We ran DFT (PBEsol) on a (100)-oriented ordered W0.5Mo0.5 surface (space group Cmmm) (7.9 Å film) and found that its γ_surf is 4.03 J m-2.
When a (010)-oriented orthorhombic iron ditelluride surface (12.2 Å film) is calculated with PET-OMat-S (machine-learned potential), the γ_surf is 0.67 J m-2.
When a (100)-oriented θ-alumina surface (17.4 Å film) is calculated with DFT (PBE), the γ_surf is 0.62 J m-2. Experimentally, Al2O3 (phase not stated) has a mean surface energy of 0.905 J/m² (polycrystal).
When a (10-10) slab of Pt2B (platinum boride) (space group P6_3/mmc) (5.1 Å film) is calculated with MACE-MPA-0 (machine-learned potential), the γ_surf is 1.00 J m-2.
When a (11-20) slab of Pt-Cu compound PtCu2 (space group P-3m1) (5.4 Å film) is calculated with DFT (PBEsol) (remark: doubtful: it includes the strain energy of another functional's geometry), the γ_surf is 2.21 J m-2.
We ran DFT (PBE) on a (11-20)-oriented α-germanium telluride surface (8.5 Å film) and found that its γ_surf is 0.20 J m-2.
We ran PBE+D3 on the (100) surface of Sr2Bi (space group I4/mmm) (10.1 Å film) (remark: doubtful: it includes the strain energy of another functional's geometry) and found that its γ_surf is 0.58 J m-2.
When a (110) slab of Mn-Zn compound MnZn (space group Pm-3m) (8.3 Å film) is calculated with SevenNet-0 (machine-learned potential), the γ_surf is 1.15 J m-2.
When the (110) surface of TiCrN2 (space group P4/mmm) (8.3 Å film) is calculated with DFT (PBEsol), the γ_surf is 1.39 J m-2.
We ran DFT (PBEsol) on the (10-10) surface of wurtzite CdTe (space group P63mc) (4.0 Å film) and found that its γ_surf is 0.22 J m-2.
When the (010) surface of PtPdSi2 (space group Pmc21) (6.0 Å film) is calculated with PET-OMAD-S (machine-learned potential), the γ_surf is 2.12 J m-2.
When a (100) slab of Ag-Cu-Al compound AgCuAl (space group C2/m) (6.6 Å film) is calculated with EAM (force field), the γ_surf is 1.38 J m-2.
We ran SevenNet-0+D3(BJ) (machine-learned potential) on a (10-10)-oriented wurtzite zinc telluride surface (3.7 Å film) and found that its γ_surf is 0.33 J m-2. When ZnTe (F-43m) is measured, the surface energy is 0.56 J/m² ((110) face, fracture energy, fracture experiments).
When a (101) slab of SrNi2As2 (strontium nickel arsenide) (space group I4/mmm) (3.9 Å film) is calculated with DFT (PBE), the γ_surf is 0.67 J m-2.
When the (0001) surface of β-Sn3N4 (space group P63/m) (5.2 Å film) is calculated with r2SCAN meta-GGA, the γ_surf is 1.85 J m-2.
When the (100) surface of rutile SnO2 (space group P42/mnm) (4.8 Å film) is calculated with DFT (PBEsol), the γ_surf is 1.28 J m-2.
When a (100)-oriented indium oxide surface (space group C2/m) (11.6 Å film) is calculated with SevenNet-0 (machine-learned potential), the γ_surf is 0.66 J m-2.
We ran optB88-vdW on a (0001)-oriented ilmenite lithium niobate surface (9.4 Å film) (remark: doubtful: it includes the strain energy of another functional's geometry) and found that its γ_surf is 0.56 J m-2.
When a (11-20)-oriented ordered Cd0.5Zn0.5Se surface (space group P3m1) (12.4 Å film) is calculated with PBEsol+D3(BJ) (remark: doubtful: it includes the strain energy of another functional's geometry), the γ_surf is 0.51 J m-2.
When a (010) slab of TiIrO4 (titanium iridium oxide) (space group Cmmm) (13.1 Å film) is calculated with SevenNet-l3i5 (machine-learned potential), the γ_surf is 0.67 J m-2.
When the (001) surface of bcc Fe (space group Im-3m) (5.7 Å film) is calculated with EAM (force field), the γ_surf is 1.78 J m-2. Experimentally, Fe (Im-3m) has a mean surface energy of 1.95 J/m².
We ran r²SCAN+rVV10 on a (010)-oriented niobium pentoxide surface (space group Pmmn) (12.9 Å film) and found that its γ_surf is 0.95 J m-2.
When a (100) slab of CoNi2Si6 (cobalt nickel silicide) (space group Immm) (7.6 Å film) is calculated with r2SCAN meta-GGA (remark: doubtful: it includes the strain energy of another functional's geometry), the γ_surf is 1.57 J m-2.
We ran DFT (PBE) on a (110) slab of Tl2WCl6 (thallium tungsten chloride) (space group Fm-3m) (7.1 Å film) and found that its γ_surf is 0.05 J m-2.